First-principles data

Within hybrid DFT (HSE06), SrMg2PAs (space group P3m1) (remark: without LO-TO splitting) is found to have an ω_max(Γ) of 301 cm⁻¹.

Al4As3Bi (space group P-43m) was studied in PBEsol+D3(BJ), where its heat of formation equals -0.18 eV/atom.

Within hybrid DFT (HSE06), CdZnSrF6 (space group No. 149) is found to have a mean atomic volume of 15.6 Å3/atom.

Ga5Ba (space group No. 191) was studied in hybrid DFT (HSE06), where its heat of formation equals -0.30 eV/atom.